Formula, Symmetry, Case, Theory, Result, measured
Ti4AlInN2, P-3m1, 2 + 2 superlattice, r2SCAN meta-GGA, density 5.466 g/cm³; mean distance to the nearest neighbour 2.291 Å; lattice constant a 3.024 Å; lattice constant c 27.71 Å; mean distance from In to its 12 nearest neighbours 2.999 Å; mean distance from Al to its 12 nearest neighbours 2.926 Å, -
monoclinic Al2Ga2N2PAs, "Pm, No. 6", "(3,3) superlattice", DFT (PBEsol), density 4.313 g/cm³; mean distance to the nearest neighbour 2.049 Å; lattice constant a 5.901 Å; lattice constant b 10.51 Å; lattice constant c 6.097 Å; β of the conventional cell 90.02 °, -
monoclinic PtPdGeSi, "Pm, No. 6", -, DFT (PBEsol), density 10.85 g/cm³; mean distance to the nearest neighbour 2.445 Å; lattice constant a 5.637 Å; lattice constant b 3.579 Å; lattice constant c 6.103 Å; β of the conventional cell 90.13 °, -
hexagonal TaWSe4, "P-6m2, No. 187", -, rev-vdW-DF2, density 8.831 g/cm³; mean distance to the nearest neighbour 2.575 Å; lattice constant a 3.376 Å; lattice constant c 12.97 Å; mean distance from Se to its 3 nearest neighbours 2.575 Å, "W0.50Ta0.50Se2 (alloy, CdCl2 type, R-3m): density = 8.999 g/cm³ (powder, X-ray density)"
orthorhombic BaSnAsI, "Pmm2, No. 25", -, DFT (PBE), density 3.736 g/cm³; mean distance to the nearest neighbour 3.015 Å; lattice constant a 4.359 Å; lattice constant b 5.448 Å; lattice constant c 8.571 Å; mean distance from Sn to its 2 nearest neighbours 2.755 Å, -
rutile (titanium dioxide), -, -, DFT (PBE), density 4.135 g/cm³; mean distance to the nearest neighbour 1.962 Å; lattice constant a 4.648 Å; lattice constant c 2.970 Å; mean distance from Ti to its 6 nearest neighbours 1.976 Å, "density = 4.23 g/cm³ (rutile), a = 4.594, c = 2.962 Å (rutile)"
orthorhombic Ca2Mg2As2IBr, "Pmm2, No. 25", "(1,1) superlattice", DFT (PBEsol), density 2.975 g/cm³; mean distance to the nearest neighbour 2.695 Å; lattice constant a 4.542 Å; lattice constant b 4.715 Å; lattice constant c 12.65 Å; mean distance from I to its 4 nearest neighbours 3.097 Å, -
tetragonal Sr2HfTaO6, "P4/mmm, No. 123", "(1,1) superlattice", DFT (PBEsol), density 7.832 g/cm³; mean distance to the nearest neighbour 2.188 Å; lattice constant a 4.058 Å; lattice constant c 8.120 Å; mean distance from Ta to its 6 nearest neighbours 2.020 Å; mean distance from Hf to its 6 nearest neighbours 2.039 Å, -
W6ReMo, P-4m2, 1 + 1 superlattice, DFT (PBE), density 17.79 g/cm³; mean distance to the nearest neighbour 2.601 Å; lattice constant a 5.056 Å; lattice constant c 5.057 Å; mean distance from Mo to its 14 nearest neighbours 2.938 Å; mean distance from Re to its 14 nearest neighbours 2.938 Å, -
monoclinic Al2Ga2P2AsSb, "Cm, No. 8", "(4,4) superlattice", DFT (PBEsol), density 4.098 g/cm³; mean distance to the nearest neighbour 2.410 Å; lattice constant a 13.33 Å; lattice constant b 4.014 Å; lattice constant c 13.90 Å; β of the conventional cell 100.0 °, -
orthorhombic YTaSiGe, "Pmc21, No. 26", "(1,1) superlattice", r2SCAN meta-GGA, density 8.390 g/cm³; mean distance to the nearest neighbour 2.620 Å; lattice constant a 3.843 Å; lattice constant b 5.413 Å; lattice constant c 7.051 Å; mean distance from Si to its 2 nearest neighbours 2.508 Å, -
orthorhombic MnCrN2F2, "Cmmm, No. 65", "(1,1) superlattice", DFT (PBEsol), density 4.316 g/cm³; mean distance to the nearest neighbour 1.885 Å; lattice constant a 6.214 Å; lattice constant b 7.562 Å; lattice constant c 2.832 Å; mean distance from Cr to its 6 nearest neighbours 1.907 Å, -
orthorhombic PbSnSSe, "Pmm2, No. 25", -, DFT (PBE), density 6.420 g/cm³; mean distance to the nearest neighbour 2.891 Å; lattice constant a 4.250 Å; lattice constant b 6.034 Å; lattice constant c 4.407 Å; mean distance from Se to its 6 nearest neighbours 3.049 Å, -
Sc2In2AlGaN6, Pmm2, 2 + 2 superlattice, DFT (PBE), density 6.119 g/cm³; mean distance to the nearest neighbour 2.163 Å; lattice constant a 3.153 Å; lattice constant b 4.564 Å; lattice constant c 18.87 Å; mean distance from Al to its 6 nearest neighbours 2.166 Å, -
tetragonal Ag2InGaSe4, "I-4, No. 82", "(1,1) superlattice", r2SCAN meta-GGA, density 5.619 g/cm³; mean distance to the nearest neighbour 2.504 Å; lattice constant a 6.079 Å; lattice constant c 11.45 Å; mean distance from In to its 4 nearest neighbours 2.607 Å; mean distance from Ga to its 4 nearest neighbours 2.423 Å, -
monoclinic RuPtNi2Si4, "Pm, No. 6", "(1,1) superlattice", DFT (PBE), density 8.125 g/cm³; mean distance to the nearest neighbour 2.355 Å; lattice constant a 5.525 Å; lattice constant b 3.194 Å; lattice constant c 6.090 Å; β of the conventional cell 90.08 °, -
orthorhombic HfGeSi2O8, "Imm2, No. 44", "(1,1) superlattice", DFT (PBEsol), density 6.389 g/cm³; mean distance to the nearest neighbour 1.807 Å; lattice constant a 6.140 Å; lattice constant b 6.367 Å; lattice constant c 5.788 Å; mean distance from Ge to its 6 nearest neighbours 1.911 Å, -
tetragonal In2Ga2Sb3P, "P-42m, No. 111", "(2,2) superlattice", r2SCAN meta-GGA, density 5.385 g/cm³; mean distance to the nearest neighbour 2.591 Å; lattice constant a 6.164 Å; lattice constant c 12.42 Å; mean distance from In to its 4 nearest neighbours 2.743 Å; mean distance from Ga to its 4 nearest neighbours 2.617 Å, -
trigonal ordered Zn0.5Cd0.5Te, "P3m1, No. 156", "(1,1) superlattice", DFT (PBE), density 5.475 g/cm³; mean distance to the nearest neighbour 2.729 Å; lattice constant a 4.510 Å; lattice constant c 7.457 Å; mean distance from Zn to its 4 nearest neighbours 2.719 Å; mean distance from Cd to its 4 nearest neighbours 2.832 Å, -
LaScAl2O6, P4/mmm, 1 + 1 superlattice, r2SCAN meta-GGA, density 5.472 g/cm³; mean distance to the nearest neighbour 1.984 Å; lattice constant a 3.701 Å; lattice constant c 7.394 Å; mean distance from La to its 12 nearest neighbours 2.658 Å; mean distance from Sc to its 12 nearest neighbours 2.576 Å, -
tetragonal Sn2Pb2Se2TeS, "P4/mmm, No. 123", "(2,2) superlattice", r2SCAN meta-GGA, density 6.904 g/cm³; mean distance to the nearest neighbour 3.001 Å; lattice constant a 4.357 Å; lattice constant c 24.56 Å; mean distance from Te to its 6 nearest neighbours 3.123 Å; mean distance from S to its 6 nearest neighbours 3.032 Å, -
orthorhombic BeBrCl, "Pccm, No. 49", "(2,2) superlattice", PBE+D3(BJ), density 2.835 g/cm³; mean distance to the nearest neighbour 2.108 Å; lattice constant a 5.402 Å; lattice constant b 10.13 Å; lattice constant c 5.325 Å; mean distance from Br to its 2 nearest neighbours 2.180 Å, -
Al2InGaP2As2, P3m1, 3 + 3 superlattice, DFT (PBE), density 3.968 g/cm³; mean distance to the nearest neighbour 2.431 Å; lattice constant a 4.056 Å; lattice constant c 39.69 Å; mean distance from Ga to its 4 nearest neighbours 2.465 Å; mean distance from In to its 4 nearest neighbours 2.562 Å, -
AlGaP2, P-4m2, 1 + 1 superlattice, DFT (PBE), density 3.157 g/cm³; mean distance to the nearest neighbour 2.382 Å; lattice constant a 3.895 Å; lattice constant c 5.500 Å; mean distance from Ga to its 4 nearest neighbours 2.388 Å; mean distance from Al to its 4 nearest neighbours 2.380 Å, -